DFT results

formula & symmetry & case & theory & volume per atom [Å3/atom] \\
\hline
Sn$_{3}$ZrS$_{5}$Te$_{3}$ & P3m1 & at a pressure of 0.5 GPa & r²SCAN+D3(BJ) & 25.8 \\
Fe$_{6}$Co & R$\bar{3}$m & - & PET-OMat-S (machine-learned potential) & 10.3 \\